With HSE06, we obtain for the O_i-O_i associate in monoclinic HfO2 (charge -1, spin 1/2, about C1 symmetry, nucleus: O with 3 Hf at 2.04 to 2.11 Å, 2.52 Å from the atom with the most spin) (remark: this charge is never the stable one) a spin-up minus spin-down p occupation in the atom's PAW sphere of 0.024 electrons.
Calculations on Ga_Hf in monoclinic HfZrO4 (space group Pc) (polar orthorhombic phase, Hf and Zr in alternate (001) planes, charge 0, spin 1/2, about C1 symmetry, nucleus: O with 2 Hf at 2.02 to 2.23 Å and 1 Zr at 2.17 Å, 2.61 Å from the atom with the most spin) with HSE06 (remark: a lower, rearranged state exists) yield a spin-up minus spin-down p occupation in the atom's PAW sphere of 0.067 electrons.
With HSE06, we obtain for v_Ti in rutile TiO2 (space group P42/mnm) (charge -1, spin 1/2, about C1 symmetry, nucleus: O with 1 O at 1.30 Å and 1 Ti at 2.24 Å, part of the defect and with the most spin) (remark: this charge is never the stable one; the state is in doubt) a spin-up minus spin-down p occupation in the atom's PAW sphere of 0.463 electrons.
With HSE06, we obtain for N_i in wurtzite AlN (space group P63mc) (charge +1, spin 1, about Cs symmetry, nucleus: N with 1 N at 1.27 Å and 2 Al at 1.90 to 1.92 Å, part of the defect and with the most spin, mean of 2 alike) a spin-up minus spin-down p occupation in the atom's PAW sphere of 0.557 electrons.
With HSE06, we obtain for Ge_Zr in monoclinic ZrO2 (space group P21/c) (charge +1, spin 1/2, about C1 symmetry, nucleus: O with 3 Zr at 2.14 to 2.21 Å, with the most spin) a spin-up minus spin-down p occupation in the atom's PAW sphere of 0.635 electrons.
With HSE06, we obtain for the O_i-H_i associate in low quartz (SiO2) (charge 0, spin 1/2, about C1 symmetry, nucleus: O with 1 H at 0.98 Å and 1 Si at 1.95 Å, part of the defect and with the most spin) a spin-up minus spin-down p occupation in the atom's PAW sphere of 0.618 electrons.
With HSE06, we obtain for the H_i-v_Ga associate in α-GaN (charge +1, spin 3/2, about Cs symmetry, nucleus: N with 4 Ga at 1.94 to 1.96 Å, 2.99 Å from the atom with the most spin, mean of 4 alike) (remark: a state with opposed spins is lower; the ground state is unsure) a spin-up minus spin-down p occupation in the atom's PAW sphere of 0.032 electrons.
Calculations on the H_i-v_O associate in alpha-quartz GeO2 (space group P3121) (charge 0, spin 1/2, about C1 symmetry, nucleus: O with 2 Ge at 1.72 to 1.81 Å, 1.81 Å from the atom with the most spin) with HSE06 (remark: this charge is never the stable one) yield a spin-up minus spin-down p occupation in the atom's PAW sphere of 0.054 electrons.
Calculations on the v_Si-v_O associate in tetragonal HfSiO4 (space group I41/amd) (charge -3, spin 1/2, about Cs symmetry, nucleus: O with 2 Hf at 1.92 to 1.98 Å, 4.51 Å from the atom with the most spin) with HSE06 yield a spin-up minus spin-down p occupation in the atom's PAW sphere of 0.011 electrons.
Calculations on Si on Ga's site next to interstitial F in InGaZnO4 (space group P2/m) (Ga and Zn ordered in rows, charge +1, spin 1/2, about C1 symmetry, nucleus: O with 1 Ga at 1.87 Å and 2 Zn at 1.96 to 2.05 Å, 2.25 Å from the atom with the most spin) with HSE06 (remark: a lower, rearranged state exists) yield a spin-up minus spin-down p occupation in the atom's PAW sphere of 0.281 electrons.
Calculations on Cu on Si's site in Si2N2O (space group Cmc21) (charge 0, spin 3/2, about C1 symmetry, nucleus: N with 2 Si at 1.71 Å and 1 Cu at 1.88 Å, 1.88 Å from the atom with the most spin) with HSE06 yield a spin-up minus spin-down p occupation in the atom's PAW sphere of 0.305 electrons.
With HSE06, we obtain for the v_N-Ge_Si associate in β-Si3N4 (charge 0, spin 1/2, on the N site with 3 Si at a mean 1.73 Å, about Cs symmetry, nucleus: N with 3 Si at 1.74 to 1.75 Å, 1.74 Å from the atom with the most spin) a spin-up minus spin-down p occupation in the atom's PAW sphere of 0.014 electrons.